- HfZr4TiSi4 (P4/m, tetragonal), neutral boron interstitial (B_i), 30 atoms/cell: DFT (r2SCAN) largest shift of a host atom 0.256 Å
- TaAu4 (C2/m, monoclinic), titanium substitutional on tantalum (TiTa), site fraction 1/6: DFT (PBEsol) density of states within about 0.4 eV of the Fermi level 0.680 states/eV per atom
- (101)-oriented RbMnP surface (P4/nmm, tetragonal), 14.5 Å slab: DFT-LDA (remark: doubtful: it includes the strain energy of another functional's geometry) surface energy 0.78 J/m2
- ordered Sb2Se0.5Te2.5, neutral tellurium vacancy defect (VTe) (site 2 of 3) in a sheet, 20 atoms/cell: DFT (PBEsol) (remark: doubtful) electron affinity 4.39 eV